First-principles data

## monoclinic hafnium(IV) oxide (space group P21/c), N_i center, total magnetic moment 0 μB for q = -1 and 1 μB for q = -2
DD-r2SCAN results
remark: a lower electronic state was found; one charge is never the lowest (negative U); one vibration describes it poorly; from an extrapolated curve; such values missed their lab check
S (q = -2, from the q = -1 geometry): 100

## α-quartz silicon(IV) oxide, Fe_i center, total magnetic moment 4 μB for q = +2 and 3 μB for q = +1
HISS results
remark: one vibration describes it poorly; such values missed their lab check
S (q = +2, from the q = +1 geometry): 50
effective harmonic phonon energy of the q = +2 potential energy curve in the +2/+1 configuration coordinate diagram: 16 meV
S (q = +1, from the q = +2 geometry): 69
effective harmonic phonon energy of the q = +1 potential energy curve in the +2/+1 configuration coordinate diagram: 14 meV
full width at half maximum of the emission band at 0 K for electron capture at charge +2: 0.52 eV
emission linewidth at 0 K for hole capture by the +1 charge state: 0.50 eV

## beta-trisilicon tetranitride (space group P63/m), V_N–Ge_Si complex, on N bonded to 3 Si at 1.73 Å on average, magnetization 0 μB per cell at charge +3 and 1 μB per cell at charge +2
HSE06 hybrid DFT results
remark: one charge is never the lowest (negative U); one vibration describes it poorly; such values missed their lab check
S (q = +3, from the q = +2 geometry): 82
effective harmonic phonon energy of the q = +3 potential energy curve in the +3/+2 configuration coordinate diagram: 17 meV
S (q = +2, from the q = +3 geometry): 84
effective harmonic phonon energy of the q = +2 potential energy curve in the +3/+2 configuration coordinate diagram: 25 meV
full width at half maximum of the emission band at 0 K for electron capture at charge +3: 0.50 eV